Simulation summary

We ran DFT (r2SCAN) on a neutral Ba-site vacancy in BaNb8O14 in No. 55 (Ba-rich) and found that its defect formation energy is 5.5 eV.

We ran DFT (r2SCAN) on a neutral O vacancy in SrGd2O4 in Pnma (site 4c at 0.13 0.25 0.52, O-rich) and found that its defect formation energy is 6.9 eV.

We ran r2SCAN+rVV10 on a neutral Bi-site vacancy in Fr3Bi2Cl9 in No. 164 (Bi-rich) (remark: ends as Cl on Bi's site beside a vacancy of Cl) and found that its defect formation energy is 5.8 eV.

We ran DFT (r2SCAN) on a neutral Al-site vacancy in GaAlO3 in No. 155 (Al-rich) and found that its defect formation energy is 13.1 eV.

We ran DFT (r2SCAN) on a neutral Ge-site vacancy in ordered TiGe0.25Si0.75 in No. 11 (Ge-rich) and found that its defect formation energy is 2.5 eV.

We ran DFT (r2SCAN) on a neutral Rb-site vacancy in RbCu4Se3 in No. 123 (Rb-rich) and found that its defect formation energy is 2.4 eV.

We ran DFT (r2SCAN) on a neutral Si-site vacancy in β-distrontium silicate (Si-rich) and found that its defect formation energy is 12.4 eV.

We ran DFT (r2SCAN) on a neutral Mg-site vacancy in MgNiAl4 in No. 51 (Mg-rich) and found that its defect formation energy is 0.9 eV.

We ran r2SCAN+rVV10 on a neutral Nb-site vacancy in NbNiTe5 in No. 63 (Nb-rich) and found that its defect formation energy is 4.3 eV.

When a neutral Mg-site vacancy in ordered Mg0.5Cd0.25Zn0.25S in No. 121 (Mg-rich) is calculated with DFT (r2SCAN), the defect formation energy is 6.1 eV.

When a neutral Rb-site vacancy in Rb3Ti3P7S25 in No. 173 (Rb-rich) is calculated with r2SCAN+rVV10, the defect formation energy is 4.6 eV.

When a neutral Cu-site vacancy in L12-ordered CuAu3 (Cu-rich) is calculated with DFT (r2SCAN), the defect formation energy is 0.3 eV.

We ran r2SCAN+rVV10 on a neutral O vacancy in Te3SeO8 in P-1 (site 2i at 0.32 0.36 0.07, O-rich) and found that its defect formation energy is 2.3 eV.

We ran DFT (r2SCAN) on a neutral Ru-site vacancy in Tb2RuB6 in No. 55 (Ru-rich) and found that its defect formation energy is 3.4 eV.

We ran DFT (r2SCAN) on a neutral Sc vacancy in Sc6Ru7Ga16 in Fm-3m (Sc-rich) and found that its defect formation energy is 2.3 eV.

When a neutral Sr-site vacancy in Sr3LaCu2O8 in No. 38 (site 2b at 0.5 0 0.5, Sr-rich) is calculated with DFT (r2SCAN), the defect formation energy is 8.6 eV.

We ran DFT (r2SCAN) on a neutral Cr vacancy in rock-salt CrN in Fm-3m (Cr-rich) and found that its defect formation energy is 3.7 eV.

We ran DFT (r2SCAN) on a neutral Mg-site vacancy in YMgZn in No. 189 (Mg-rich) (remark: ends as Zn on Mg's site beside a vacancy of Zn) and found that its defect formation energy is 1.1 eV.

When a neutral Si-site vacancy in Ba3Al2Si2 in No. 71 (Si-rich) is calculated with DFT (r2SCAN), the defect formation energy is 2.3 eV.

We ran DFT (r2SCAN) on a neutral Zr-site vacancy in Zr3SiO8 in No. 121 (site 4d at 0 0.5 0.25, Zr-rich) and found that its defect formation energy is 15.9 eV.

When a neutral Co-site vacancy in ZrCo2Si2 in No. 139 (Co-rich) is calculated with DFT (r2SCAN), the defect formation energy is 1.4 eV.

When a neutral Se vacancy in Ac4PtSe3 in Cmmm (site 2b at 0.5 0 0, Se-rich) is calculated with r2SCAN+rVV10, the defect formation energy is 4.9 eV.

When a neutral O-site vacancy in Sc2O in No. 141 (O-rich) is calculated with DFT (r2SCAN), the defect formation energy is 6.8 eV.

When a neutral Al vacancy in Fe4GaAl3 in Pmmm (site 2s at 0.5 0 0.25, Al-rich) is calculated with DFT (r2SCAN), the defect formation energy is 2.0 eV.